Calculated properties

GGA-PBEsol predicts that SrCaTi2O6 (Fm-3m) has a mean electron mass of 0.53 electron masses.
GGA-PBEsol gives Si2GeC (Cm) (+1% uniaxial strain along [010]) a volume of 15.1 Å³ per atom.
GGA-PBE gives orthorhombic TaNbV2O10 (Amm2, #38) ((001) in-plane biaxial strain of +1%) an energy relative to the unstrained cell of 1.346 meV/atom and a mean in-plane stress, positive in tension of 1.691 GPa.
GGA-PBEsol predicts that tetragonal BAlN2 (P-4m2, #115) has an energy of formation of -1.10 eV per atom.
PBEsol+D3(BJ) predicts that rhombohedral MgGeN2 (R3m, #160) has an elastic constant C44 of 48.26 GPa.
MACE-MPA-0 (machine-learned potential) gives ruthenarsenite (RuAs) (remark: doubtful: it relaxed to a cell whose proportions differ from the given one's by over 8%) a volume of 15.6 Å³ per atom.
MACE-MPA-0 (machine-learned potential) gives InAlBi2 (R-3m) a volume of 29.0 Å³ per atom.
GGA-PBEsol predicts that hexagonal PdRuSi (P-62m, #189) has a net moment of 0.08 μB per atom.